Simulation summary

At the r2SCAN level, an O atom (neighbours Ga at 1.85 Å (which has 4 O), Zn at 2.10 Å (4 O), Zn at 2.14 Å (5 O), In at 2.22 Å (4 O); 2.32 Å from the defect) at an O vacancy (charge 0; the missing O was bonded to 2 In, 1 Ga and 1 Zn; nearest metals In at 2.0 Å, In at 2.1 Å, Ga at 2.4 Å, Zn at 2.4 Å and In at 3.2 Å) in a-InGaZnO<sub>4</sub> (remark: not checked against measurements; a learned potential made the glass; with the core hole its sign may differ) shows an O 1s binding energy shift in the initial-state approximation, relative to the O mean in the pristine film of 0.40 eV and a ΔE<sub>B</sub>(O 1s, initial state) with respect to the same site in the defect-free cell of 0.58 eV.